Calculated properties

r²SCAN run on HfRh3–Si(111) interface finished: interface energy = -1.15 J/m²
r²SCAN run on LuB2–4H-SiC(000-1) interface finished: interface energy = 1.09 J/m²
r²SCAN run on PdSn–Ge(111) interface finished: interface energy = 0.72 J/m²
r²SCAN run on Zr2Si–Si(001) interface, with segregated N finished: interface energy = 0.26 J/m²
r²SCAN run on Zr2Ag on AlGaN2(10-10) finished: interface energy = -1.34 J/m²
r²SCAN run on Ti5Si3–Si(111) interface, with segregated La finished: interface energy = 0.82 J/m²
r²SCAN run on YS–CdSe(10-10) interface finished: interface energy = -0.74 J/m²
r²SCAN run on ScNi2Ga–Ga2AsP(001) interface finished: interface energy = 0.20 J/m²
r²SCAN run on Ir2Si–Si(110) interface, with segregated Cl finished: interface energy = -0.32 J/m²
r²SCAN run on TiSi2–Si(111) interface, with segregated Pd finished: interface energy = 1.00 J/m²
r²SCAN run on Ta2Ni on c-BN(001) finished: interface energy = 3.69 J/m²
r²SCAN run on IrO2–AlSb(001) interface finished: interface energy = -6.78 J/m²
r²SCAN run on CaSi–3C-SiC(001) interface finished: interface energy = 1.82 J/m²
r²SCAN run on VRh3–AlGaAs2(001) interface finished: interface energy = 0.50 J/m²
r²SCAN run on ErSi–In2AsP(110) interface finished: interface energy = -0.08 J/m²
r²SCAN run on IrSi–Si(001) interface, with segregated P finished: interface energy = 1.10 J/m²
r²SCAN run on Hf2Ni–ZnO(000-1) interface finished: interface energy = -5.19 J/m²
r²SCAN run on Pd3P–c-BN(110) interface finished: interface energy = 3.64 J/m²
r²SCAN run on YC2–Si(111) interface finished: interface energy = 0.06 J/m²
r²SCAN run on AgZn–6H-SiC(0001) interface finished: interface energy = 1.84 J/m²
r²SCAN run on WSi2–BAs(110) interface finished: interface energy = 2.10 J/m²
r²SCAN run on MgGa2–AlN(0001) interface finished: interface energy = 1.52 J/m²
r²SCAN run on TaPd3–ZnO(0001) interface finished: interface energy = 0.47 J/m²
r²SCAN run on V3Ge–ZnTe(001) interface finished: interface energy = 1.29 J/m²
r²SCAN run on YGa6 on Si(001) finished: interface energy = 0.54 J/m²
r²SCAN run on TiB2–diamond(111) interface finished: interface energy = 3.95 J/m²
r²SCAN run on ZrCu5–6H-SiC(000-1) interface finished: interface energy = 1.73 J/m²
r²SCAN run on NiSi2–Si(111) interface, with segregated Sb finished: interface energy = 0.57 J/m²
r²SCAN run on IrO2–CdTe(110) interface finished: interface energy = -0.13 J/m²
r²SCAN run on RuGa–β-Ga2O3(010) interface finished: interface energy = 1.42 J/m²
r²SCAN run on Nb3Pb on SiGe(110) finished: interface energy = 0.39 J/m²
r²SCAN run on Er5Si3–InGaAs2(001) interface finished: interface energy = -0.87 J/m²